Computed values

* akimotoite (MgSiO3) (R-3): PBEsol electron effective mass 0.39 electron masses
* rock-salt SrS (Fm-3m), +1% uniaxial strain along [001], other dimensions held: PW91 (remark: doubtful) electron effective mass 0.41 electron masses
* ZnO: PBE electron effective mass 0.15 electron masses; vs experiment: electron mass = 0.27 m_e (hexagonal, 300 K)
* B1 SrTe, (110) plane strained biaxially by -1.2%: PBE (remark: doubtful) electron effective mass 0.36 electron masses
* ZnBeS₂ (No. 115): PBE electron effective mass 0.41 electron masses
* MgNaAs (No. 129), (001) in-plane biaxial strain of +2%, no out-of-plane cell relaxation: LDA electron effective mass 0.11 electron masses
* zircon-type YPO₄: PBE electron effective mass 1.64 electron masses
* iron pyrite (FeS₂), pressure: 20 GPa: GLLB-SC electron effective mass 0.38 electron masses
* Al₃PAsSb (No. 44): PBEsol (remark: doubtful) electron effective mass 0.33 electron masses
* BiRbS₂ (No. 166): PBE electron effective mass 0.25 electron masses
* ordered In₀.₇₅Al₀.₂₅N (No. 166): LAK electron effective mass 0.14 electron masses
* stishovite (SiO2) (P42/mnm), -1.2% uniaxial strain along [110]: PBEsol electron effective mass 0.44 electron masses; vs experiment: SiO2 (amorphous): electron mass = 0.5 m_e (film, tunnelling effective mass, thermally grown thin oxide, Fowler-Nordheim tunnelling)